First-principles data

Q: What does HSE06 give for orthorhombic Cl3 Rb1 Sr1 (No. 62)?
A: The volume is 34.1 Å³ per atom.

Task: estimate the HSE06 result for Se substituting for Cl (next to 1 Co) in tetragonal Cl5 Co1 Cs3 (No. 140) (1 in every 20 substituted).
Answer: lattice constant a 9.406 Å, lattice constant c 14.78 Å, mean distance from the doped site to its nearest neighbour 2.332 Å and change in volume per atom 0.860 %